First-principles data

With PBEsol, we obtain for Sc(In)× in InScYN3 (space group Imm2) (30-atom supercell, referenced to the pure elements) an E_form of -4.38 eV.
Calculations on Sn(In) (next to 4 Sb) in In4BAs2Sb3 (space group Cm) (1 in every 12 substituted) with PBEsol yield an average DOS within approximately ±0.4 eV of the Fermi level of 0.151 states/eV per atom.